Simulation summary

Q: What does derived from a search for surface states (r2SCAN+rVV10) give for AlIn2Mg3P3Se2S [No. 26]?
A: The surface band gap as a percentage of the bulk gap at the semi-local level is 100 %.

Q: What does derived from a search for surface states (r2SCAN) give for Al2Mg2GeTe3 [No. 4]?
A: The surface band gap as a percentage of the bulk gap at the semi-local level is 97 %.

Task: estimate the derived from a search for surface states (r2SCAN+rVV10) result for Be2ZnCdTe4 [No. 4] (remark: may differ on a face or cut of like energy).
Answer: surface band gap as a percentage of the bulk gap at the semi-local level 100 %

Q: What does derived from a search for surface states (r2SCAN) give for BeZnS2 [No. 26] (remark: may differ on a face or cut of like energy)?
A: The surface band gap as a percentage of the bulk gap at the semi-local level is 97 %.